Computed values

With PBE, we obtain for the (100) facet of Al2B3N5 (#5) (6.3 Å slab) (remark: doubtful: it includes the strain energy of another functional's geometry) a surface formation energy of 2.23 J/m2.
With PET-OMat-S (machine-learned potential), we obtain for the (11-20) facet of δ-tungsten mononitride (#187) (7.2 Å slab) a surface formation energy of 1.80 J/m2.